DFT results

MgCdS2 (Pmmn), (010) surface, 10.6 Å film / WC (remark: doubtful: it includes the strain energy of another functional's geometry) / γ_surf: 0.50 J/m2
L12 FePd3 (Pm-3m) / DFT (PBEsol) / lattice parameter a: 3.825 Å / crystal density: 11.13 g cm⁻³ / mean nearest-neighbour distance: 2.705 Å / mean nearest-neighbour (NN) distance of palladium for a coordination number of 12: 2.705 Å [experiment: a = 3.851 Å (cP4, L1_2 type)]
NbMo3 (P4/mmm, No. 123) / r²SCAN+SOC / density of states N(E) averaged over approximately EF ± 0.4 eV: 0.504 states/eV per atom
ZrTiAg (I4mm, No. 107), (110) surface, 8.7 Å thick film / EAM (force field) / γ_surf: 1.38 J/m2
BeCdGe2P4 (I-4, No. 82), Ge-site Ga (site 1 of 2), 1/10 substitution / HSE06 hybrid DFT / calculated widest gap in the density of states around EF: 1.733 eV / calculated ε(lowest unoccupied) − ε(highest occupied): 0.000 eV
SrPdP (I41md) / r²SCAN-L / density of states N(E) averaged over approximately EF ± 0.4 eV: 0.450 states/eV per atom
Al3As2Sb (Pm, No. 6), neutral As vacancy (site 3 of 4), 48-atom supercell / DFT (PBEsol) (remark: doubtful) / net spin magnetization integrated over the cell: 0.497 μ_B / largest atomic spin magnetic moment: 0.077 μ_B
SrRhGa (P4/nmm, No. 129), (101) surface, 3.7 Å thick film / HSE06 hybrid DFT (remark: doubtful: it includes the strain energy of another functional's geometry) / γ_surf: 0.91 J/m2
MgAgZn (P-6m2, No. 187), Zn-site Cd, 1/12 substitution / r2SCAN meta-GGA / substitutional energy: 0.12 eV
Hf3NbAl2C2 (P3m1, No. 156), neutral interstitial C, 32-atom cell, chemical potentials of the pure elements / optB88-vdW (remark: doubtful: it includes the strain energy of another functional's geometry) / ΔEf: 0.92 eV
TaFeB4 (P6/mmm), (11-20) surface, 9.3 Å film / r2SCAN meta-GGA (remark: doubtful: the cells may be in different spin or electronic states, so their differences needn't come from the stated change) / γ_surf: 2.76 J/m2
TaS4 (C2/c, No. 15) / DFT-LDA / calculated widest gap in the density of states around EF: 0.433 eV / calculated ε(lowest unoccupied) − ε(highest occupied): 0.433 eV
Sc4HfCu5 (P4/mmm), (101) surface, 9.4 Å film / r2SCAN meta-GGA / γ_surf: 1.85 J/m2
CsCl-type LuCd, (110) surface, 12.8 Å thick film / rev-vdW-DF2 (remark: doubtful: it includes the strain energy of another functional's geometry) / γ_surf: 1.21 J/m2
ordered Sn0.3125Ge0.375Si0.3125 (P1, No. 1), neutral Sn vacancy (site 1 of 5), 32-atom supercell / DFT-LDA / calculated ε(lowest unoccupied) − ε(highest occupied): 0.000 eV
AgBC4N4 (P-43m, No. 215), B-site Sb, 1/4 substitution / r2SCAN meta-GGA / substitutional energy: 3.75 eV